First-principles data

| compound | symmetry | measured | functional | remark | E_form [eV per atom] |
|---|---|---|---|---|---|
| Ir3CoSb4Te4 | R3 | - | r²SCAN | - | -0.39 |
| In2YCsI2Br4 | P1 | - | LDA | - | -1.59 |
| AgCuV3 | Cmcm | - | PET-OMat-S (machine-learned potential) | - | 0.14 |
| InAl4N5 | I-4 | - | PET-OMAD-S (machine-learned potential) | - | -1.16 |
| Mo2Zr3TiC3 | P3m1 | - | optPBE-vdW | - | -0.47 |
| ZnCd5Se4Te2 | P3m1 | - | PET-OMat-S (machine-learned potential) | - | -0.55 |
| In2Te3 | R-3c | In2Te3 (F-43m): formation enthalpy = -45.8 kcal/mol, or -0.397 eV/atom (298 K) | PBEsol | - | -0.20 |
| CuAlF4 | I-4 | - | HSE06 | doubtful: it relaxed to a cell whose proportions differ from the given one's by over 8% | -2.74 |